Calculated properties

Compound & Case & Theory & Remark & Transition level above valence band (+1/0) [eV] \\
\hline
antimony interstitial in amorphous SiBCN with 8% hydrogen & mean over cells' lowest sites & DFT-r2SCAN & not checked against measurements; the glass is a bond-switching model; the guest binds to a flaw of the glass in some cells; an electronic state is unsure; charge or spin leaves the guest in some cells & 0.67 \\